First-principles data

Q: What does r2SCAN give for La4RhPt3 in Pmm2?
A: The volume per atom is 25 Å^3/atom.

Task: estimate the r2SCAN result for Pd2AuSn4 in R-3m.
Answer: volume per atom 22 Å^3/atom